Computed values

With transition-state theory on HSE06-D3(BJ)//r2SCAN+rVV10, we obtain for the reaction AsH3(g) → AsH2* + H* (dissociative adsorption) at the two atoms of the upper terrace's last dimer (bare Si and bare Si) on clean silicon (001) 2×1 surface with SB steps of the rebonded type (4.73 nm² cell) (remark: r2SCAN+rVV10 missed its lab check on barriers; the steps were kept buckled, though a level form with spins is lower in some methods) a log10 of the rate of crossing the barrier in s⁻¹ (from the gas at 1 Torr, per free site, 800 °C) of 4.4, a log10 of the rate of crossing the barrier in s⁻¹ (from the gas at 1 Torr, per free site, 1000 °C) of 4.2, a log10 of the rate constant of crossing the barrier in s⁻¹ (from the adsorbed state, 400 °C) of 8.8, a log10 of the rate constant of crossing the barrier in s⁻¹ (from the adsorbed state, 600 °C) of 9.7, a log10 of the rate constant of crossing the barrier in s⁻¹ (from the adsorbed state, 800 °C) of 10.3 and a log10 of the rate constant of crossing the barrier in s⁻¹ (from the adsorbed state, 1000 °C) of 10.7. Calculations on the reaction O-HfCl3* + NH3 → O-HfCl2(NH2)* + HCl (co-reactant's ligand exchange; following O-H* + HfCl4 → O-HfCl3* + HCl; the grafted Hf is bonded to one O and one OH of the surface) on hydroxylated (101) surface of α-cristobalite SiO2, 4.9 OH nm⁻², all single silanols (1.63 nm² cell) with transition-state theory on RPBE//r2SCAN+rVV10 (remark: r2SCAN+rVV10 missed its lab check on barriers; the products lie above the transition state; the saddle may be that of another motion) yield a log10 of the rate of crossing the barrier in s⁻¹ (from the gas at 1 Torr, per free site, 300 °C) of -2.9, a log10 of the rate of crossing the barrier in s⁻¹ (from the gas at 1 Torr, per free site, 400 °C) of -1.8, a log10 of the rate constant of crossing the barrier in s⁻¹ (from the adsorbed state, 100 °C) of -4.0, a log10 of the rate constant of crossing the barrier in s⁻¹ (from the adsorbed state, 200 °C) of -0.1, a log10 of the rate constant of crossing the barrier in s⁻¹ (from the adsorbed state, 300 °C) of 2.5 and a log10 of the rate constant of crossing the barrier in s⁻¹ (from the adsorbed state, 400 °C) of 4.3.